First-principles data

* Ni₂Si (No. 62), Hᵢ migration, over-barrier hopping only, along [010], where diffusion is fastest: RPBE + harmonic transition-state theory on rescaled r²SCAN geometries and vibrations (remark: not checked against measurements; reaching this path from the most stable site may cost more) log₁₀[D(100 °C)/(m² s⁻¹)] -11.2, log₁₀[D(400 °C)/(m² s⁻¹)] -8.9, log₁₀[D(800 °C)/(m² s⁻¹)] -7.9, effective activation energy of diffusivity, −k_B d(ln D)/d(1/T), at 400 °C 0.38 eV, log10 of the diffusion pre-exponential factor D_0 (m²/s) at 400 °C -6.1